DFT results

| Compound | Symmetry | Case | Functional | Remark | Result |
|---|---|---|---|---|---|
| NaLi5Sn4 | R3m, No. 160 | holes | r²SCAN+SOC | The undoped crystal's own electrons and holes change the coefficient by 10 μV/K or more up to 10²¹ per cm³ at 300 K, up to 10²¹ at 600 K and up to 10²¹ at 900 K, and the second set's often at heavier doping and lower temperature too. Those values, of which some even have their sign reversed, hang on the overlap, and on giving electrons and holes the same relaxation time. r2SCAN can close a real gap. HSE06 gives these bands no gap | absolute Seebeck coefficient S(T = 300 K) at doping level N = 1e+21 cm⁻³ -9 uV/K |
| MnCaSiO4 | Pnma, No. 62 | random solid solution | r²SCAN+U | - | mean absolute spin magnetic moment within Mn atomic spheres 4.26 μ_B |
| VCr3 | Cmcm, No. 63 | - | r²SCAN+SOC | - | V orbital moment for magnetization along the c axis -0.020 μ_B |
| Y5Pt2Au | I4/mcm, No. 140 | 197Au Mössbauer spectrum | DFT-r2SCAN | - | ΔE_Q(Au) 0.72 mm/s; V_zz(Au) 6.77 ×10²¹ V/m²; electric field gradient asymmetry η at the gold nucleus 0.00 |